Compound & System & Theory & Remark & Initial-state O 1s core-level shift (CLS) from the mean O binding energy in the defect-free film [eV] & Initial-state O 1s core-level binding energy shift relative to the same atom in the defect-free structure [eV] \\
\hline
amorphous indium-zinc oxide (1:5 In:Zn) & O atom (bonded to 4 Zn; 3.77 Å from the defect) at interstitial H (charge -1; as a hydroxyl; nearest metals Zn at 2.4 Å, Zn at 2.4 Å, In at 2.6 Å, Zn at 2.7 Å and In at 2.9 Å) & r2SCAN meta-GGA & not checked against measurements; a learned potential made the glass; it may ionize in a larger cell; metals trap two of the electrons, and in HSE06 such forms are almost never as stable as charge +1; without the cell's charged background, about 0.2 eV higher per unit of positive charge; with the core hole its sign may differ & 0.09 & 0.12 \\
amorphous indium-zinc oxide (1:2 In:Zn) & O atom (bonded to 2 In and 2 Zn; 3.35 Å from the defect) at an O vacancy (charge 0; the missing O was bonded to 2 In and 2 Zn; nearest metals Zn at 2.1 Å, Zn at 2.2 Å, In at 2.3 Å, In at 2.6 Å and Zn at 3.3 Å) & r2SCAN meta-GGA & not checked against measurements; a learned potential made the glass; with the core hole its sign may differ & 0.13 & 0.00 \\
a-InGaZnO (In:Ga:Zn = 2:1:1) & O atom (bonded to 3 In and 1 Ga; 3.45 Å from the defect) at an O vacancy (charge +2; the missing O was bonded to 1 In, 2 Ga and 1 Zn; nearest metals In at 1.9 Å, Ga at 2.2 Å, Zn at 2.2 Å, Ga at 2.3 Å and Zn at 2.9 Å) & r2SCAN meta-GGA & not checked against measurements; a learned potential made the glass; without the cell's charged background, about 0.2 eV higher per unit of positive charge; with the core hole its sign may differ & 1.19 & 0.10 \\
amorphous gallium-zinc oxide (1:5 Ga:Zn) & O atom (bonded to 1 Ga and 3 Zn; 2.85 Å from the defect) at an O vacancy holding one H (charge +1; as H on metal; the missing O was bonded to 1 Ga and 3 Zn; nearest metals Ga at 1.7 Å, Zn at 2.0 Å, Zn at 2.3 Å, Zn at 2.4 Å and Zn at 3.4 Å) & r2SCAN meta-GGA & not checked against measurements; a learned potential made the glass; without the cell's charged background, about 0.2 eV higher per unit of positive charge; with the core hole its sign may differ & 0.13 & 0.24 \\
amorphous indium-gallium oxide (3:1 In:Ga) & O atom (bonded to 3 In and 1 Ga; 3.88 Å from the defect) at interstitial H (charge -1; as H on metal; nearest metals In at 1.8 Å, In at 1.9 Å, Ga at 2.8 Å, In at 3.1 Å and In at 3.4 Å) & r2SCAN meta-GGA & not checked against measurements; a learned potential made the glass; usually not the lowest form at this charge; without the cell's charged background, about 0.2 eV higher per unit of positive charge; with the core hole its sign may differ & 0.10 & 0.02 \\
amorphous indium-gallium oxide (1:2 In:Ga) & O atom (bonded to 1 In and 2 Ga; 3.73 Å from the defect) at an O vacancy holding two H (charge +2; as one H on metal and a hydroxyl; the missing O was bonded to 3 Ga; nearest metals Ga at 2.0 Å, Ga at 2.1 Å, Ga at 2.3 Å, Ga at 2.8 Å and Ga at 3.1 Å) & r2SCAN meta-GGA & not checked against measurements; a learned potential made the glass; without the cell's charged background, about 0.2 eV higher per unit of positive charge; with the core hole its sign may differ & 0.19 & -0.03 \\
amorphous gallium-zinc oxide (5:1 Ga:Zn) & O atom (bonded to 2 Ga and 1 Zn; 3.44 Å from the defect) at an O vacancy (charge +2; the missing O was bonded to 2 Ga and 1 Zn; nearest metals Ga at 1.6 Å, Ga at 2.4 Å, Zn at 2.8 Å, Ga at 3.4 Å and Ga at 3.6 Å) & r2SCAN meta-GGA & not checked against measurements; a learned potential made the glass; without the cell's charged background, about 0.2 eV higher per unit of positive charge; with the core hole its sign may differ & -0.40 & -0.04 \\
amorphous Ga2O3 & O atom (neighbours Ga at 1.88 Å (which has 4 O), Ga at 1.90 Å (4 O), Ga at 1.94 Å (4 O); 2.56 Å from the defect) at an O vacancy (charge 0; the missing O was bonded to 3 Ga; nearest metals Ga at 1.4 Å, Ga at 1.8 Å, Ga at 2.2 Å, Ga at 2.8 Å and Ga at 3.0 Å) & r2SCAN meta-GGA & not checked against measurements; a learned potential made the glass; with the core hole its sign may differ & 0.87 & 0.57 \\
a-InGaZnO (In:Ga:Zn = 1:3:6) & O atom (bonded to 5 Zn; 2.90 Å from the defect) at an O vacancy (charge 0; the missing O was bonded to 1 Ga and 3 Zn; nearest metals Zn at 1.5 Å, Ga at 1.6 Å, Zn at 2.0 Å, Zn at 2.7 Å and Zn at 3.5 Å) & r2SCAN meta-GGA & not checked against measurements; a learned potential made the glass; with the core hole its sign may differ & -0.27 & -0.11 \\
amorphous In-Ga-Zn oxide (In:Ga:Zn = 5:1:3) & O atom (bonded to 3 In and 1 Zn; 2.40 Å from the defect) at interstitial H (charge -1; as H on metal; nearest metals In at 1.8 Å, In at 2.0 Å, Zn at 2.5 Å, Zn at 2.7 Å and In at 2.9 Å) & r2SCAN meta-GGA & not checked against measurements; a learned potential made the glass; usually not the lowest form at this charge; without the cell's charged background, about 0.2 eV higher per unit of positive charge; with the core hole its sign may differ & -0.15 & -0.36 \\
amorphous In-Ga-Zn oxide (In:Ga:Zn = 1:3:2) & O atom (bonded to 1 In, 1 Ga and 1 Zn; 3.87 Å from the defect) at an O vacancy (charge 0; the missing O was bonded to 2 Ga and 2 Zn; nearest metals Zn at 1.5 Å, Ga at 1.5 Å, Zn at 2.3 Å, Ga at 2.3 Å and Ga at 3.5 Å) & r2SCAN meta-GGA & not checked against measurements; a learned potential made the glass; with the core hole its sign may differ & -0.14 & -0.06 \\
amorphous gallium-zinc oxide (1:1 Ga:Zn) & O atom (bonded to 1 Ga and 3 Zn; 2.78 Å from the defect) at an O vacancy (charge +2; the missing O was bonded to 2 Ga and 2 Zn; nearest metals Ga at 1.9 Å, Zn at 2.2 Å, Zn at 2.3 Å, Ga at 3.3 Å and Zn at 3.6 Å) & r2SCAN meta-GGA & not checked against measurements; a learned potential made the glass; includes a lasting rearrangement of the glass; without the cell's charged background, about 0.2 eV higher per unit of positive charge; with the core hole its sign may differ & 0.02 & -0.10 \\
a-InGaZnO (In:Ga:Zn = 3:2:1) & O atom (bonded to 2 In and 1 Ga; 2.93 Å from the defect) at interstitial H (charge -1; as a hydroxyl; nearest metals In at 2.4 Å, Zn at 2.4 Å, In at 2.5 Å, Ga at 2.6 Å and In at 3.1 Å) & r2SCAN meta-GGA & not checked against measurements; a learned potential made the glass; metals trap two of the electrons, and in HSE06 such forms are almost never as stable as charge +1; without the cell's charged background, about 0.2 eV higher per unit of positive charge; with the core hole its sign may differ & -0.15 & -0.19 \\
amorphous InGaZnO$_4$ (a-InGaZnO$_4$) & O atom (bonded to 1 In and 3 Zn; 2.90 Å from the defect) at an O vacancy with one H 2.7 Å away (charge -1; as H on metal; the missing O was bonded to 1 In and 3 Zn; the metals nearest to the vacant site are In at 1.4 Å, Zn at 2.2 Å, Zn at 2.4 Å, Zn at 3.0 Å and In at 3.2 Å) & r2SCAN meta-GGA & not checked against measurements; a learned potential made the glass; metals trap two of the electrons, and in HSE06 such forms are almost never as stable as charge +1; includes a lasting rearrangement of the glass; without the cell's charged background, about 0.2 eV higher per unit of positive charge; with the core hole its sign may differ & -0.05 & -0.08 \\
amorphous In-Zn oxide (In:Zn = 1:3) & O atom (bonded to 1 In and 3 Zn; 3.91 Å from the defect) at interstitial H (charge -1; as H on metal; nearest metals Zn at 1.6 Å, Zn at 2.4 Å, Zn at 2.4 Å, Zn at 2.7 Å and Zn at 3.2 Å) & r2SCAN meta-GGA & not checked against measurements; a learned potential made the glass; usually not the lowest form at this charge; includes a lasting rearrangement of the glass; without the cell's charged background, about 0.2 eV higher per unit of positive charge; with the core hole its sign may differ & 0.23 & 0.02 \\
amorphous In-Ga oxide (In:Ga = 1:1) & O atom (bonded to 2 In and 1 Ga; 3.55 Å from the defect) at an O vacancy (charge +2; the missing O was bonded to 1 In and 3 Ga; nearest metals Ga at 2.2 Å, Ga at 2.3 Å, Ga at 2.3 Å, In at 2.7 Å and Ga at 3.0 Å) & r2SCAN meta-GGA & not checked against measurements; a learned potential made the glass; without the cell's charged background, about 0.2 eV higher per unit of positive charge; with the core hole its sign may differ & -0.15 & 0.28 \\